Calculated properties

B₂Ru₃Yb (P6/mmm, No. 191) by r2SCAN => mean distance from the Ru site to its 4 nearest neighbours 2.165 Å